[harmonic transition-state theory on optB88-vdW//rev-vdW-DF2] reaction RhCp(CO)2* → Rh(cyclo[CCHCHCHCH])(CO)2* + H* on Rh(111) precovered with 3.8 NH per nm², 1.57 nm² surface supercell (remark: the same calculation in rev-vdW-DF2 missed its lab check on clean surfaces' barriers; may be too fast, as any rise to the separated fragments isn't counted): log10 of the forward rate constant in s⁻¹ (200 °C) = 5.8, log10 of the forward rate constant in s⁻¹ (300 °C) = 7.1, log10 of the forward rate constant in s⁻¹ (400 °C) = 7.9, log10 of the reaction probability per collision from the gas (300 °C, if the layer doesn't block it) = 0.0
[harmonic transition-state theory on rev-vdW-DF2] CHCHCHCHCHCH(ads) → CHCHCHCH(ads) + C₂H₂(ads) on Mo(110) (remark: this method missed its lab check on barriers): log10 of the forward rate constant in s⁻¹ (200 °C) = 8.2, log10 of the forward rate constant in s⁻¹ (300 °C) = 9.1, log10 of the forward rate constant in s⁻¹ (400 °C) = 9.7, log10 of the backward rate constant in s⁻¹ (300 °C, per site at unit coverages) = -0.9
[harmonic transition-state theory on rev-vdW-DF2] the reaction Ir(cod)* + O* → Ir(cyclo[CCH2CH2CHCHCH2CH2CH])* + OH* on Ir(111), cod: 1,5-cyclooctadiene (remark: this method missed its lab check on barriers): log10 of the forward rate constant in s⁻¹ (200 °C, per site at unit coverages) = -0.2, log10 of the forward rate constant in s⁻¹ (300 °C, per site at unit coverages) = 2.1, log10 of the forward rate constant in s⁻¹ (400 °C, per site at unit coverages) = 3.7, log10 of the backward rate constant in s⁻¹ (300 °C, per site at unit coverages) = 3.4
[harmonic transition-state theory on r²SCAN+rVV10//rev-vdW-DF2] reaction Ru(acac)* → Ru(CH3C(O)CHC(CH2)O)* + H* on Ru(0001), acac: acetylacetonate (remark: the same calculation in rev-vdW-DF2 missed its lab check on barriers): log10 of the forward rate constant in s⁻¹ (200 °C) = 12.4, log10 of the forward rate constant in s⁻¹ (300 °C) = 12.2, log10 of the forward rate constant in s⁻¹ (400 °C) = 12.1, log10 of the backward rate constant in s⁻¹ (300 °C, per site at unit coverages) = 4.2